Computed values

When a single In adatom at an A step (with a square microfacet) of Ag(111) is calculated with r²SCAN+rVV10 (remark: this method missed its lab check on metal adatoms), the adsorption energy at the step's foot, from the free atom (negative if bound) is -3.104 eV.
When a substitutional antimony impurity at the carbon site (SbC) in Si$_{2}$CN$_{4}$ (space group Aea2) is calculated with DD-RSH-CAM (remark: this method missed its lab check), the transition level above valence band (0/-1) is 3.06 eV and the transition level below conduction band (0/-1) is 4.39 eV.
When gaseous RuF2(OH) (name: difluoro(hydroxo)ruthenium) is calculated with binary-encounter-Bethe (BEB) theory on Hartree-Fock orbitals with an ωB97M-V threshold (remark: not checked against measurements), the total electron-impact ionization cross section at 12 eV is 0.0523 Å², the total electron-impact ionization cross section at 15 eV is 0.275 Å² and the total electron-impact ionization cross section at 20 eV is 1.37 Å².
When a Zn atom (bonded to 4 O; 3.40 Å from the defect) at interstitial H (charge -1; as a hydroxyl; nearest metals Zn at 2.4 Å, Zn at 2.4 Å, Zn at 2.7 Å, Zn at 2.7 Å and Zn at 3.0 Å) in amorphous oxide of In and Zn in the atomic ratio 1:5 is calculated with LAK on r²SCAN geometries (remark: such values missed their lab check; a learned potential made the glass; it may ionize in a larger cell; metals trap two of the electrons, and in HSE06 such forms are almost never as stable as charge +1; includes a lasting rearrangement of the glass), the quadrupole coupling C_Q of ⁶⁷Zn is -12.6 MHz.
When the magnesium-boron pair (MgSi–BSi) in 4H-SiC (Si(k) and Si(k) sites, total magnetization 3 μ_B (q = 0) and 2 μ_B (q = -1), metastable structure at q = -1) is calculated with HSE06 (remark: the spin is unsure), the transition level above valence band (0/-1) is 0.69 eV and the transition level below conduction band (0/-1) is 2.45 eV.
When a Ga atom (bonded to 4 O; 2.34 Å from the defect) at interstitial H (charge -1; as a hydroxyl; nearest metals Ga at 2.3 Å, Zn at 2.6 Å, Zn at 2.7 Å, Ga at 2.7 Å and Ga at 3.4 Å) in amorphous oxide of Ga and Zn in the atomic ratio 1:5 is calculated with LAK on r²SCAN geometries (remark: such values missed their lab check; a learned potential made the glass; metals trap two of the electrons, and in HSE06 such forms are almost never as stable as charge +1), the quadrupole coupling C_Q of ⁷¹Ga is -13.4 MHz.
We ran r²SCAN+rVV10//rev-vdW-DF2 on the reaction CH3OH* → CH3O* + H* on Ru(10-15) precovered with 1.2 dmpd per nm² (1.69 nm² cell, dmpd: 2,4-dimethylpentadienyl) (remark: the same calculation in rev-vdW-DF2 missed its lab check on clean surfaces' barriers; any barrier to entering the layer is left out) and found that its energy of the transition state relative to the gas-phase reactant is -0.64 eV.
We ran r²SCAN on r²SCAN+rVV10 geometries on a free-standing (010) film of 6 cation layers cut from polar orthorhombic (Pca21) ZrO2 (polar axis c, 2×1 cell, bare, doped with 1 La for Zr and 1 interstitial H per 54 Å² cell, dopants in the outermost cation layer) (remark: the same calculation in r2SCAN+rVV10 missed its lab check; the doped film is only metastable with the dopants in the middle) and found that its segregation energy from the film's middle (negative if favorable) is -1.630 eV per La.